DFT results

compound	space group	method	density of electronic states g(E) within roughly 0.2 eV on either side of the Fermi level [states/eV per atom]
Zr4NiCu	I422	LDA	1.099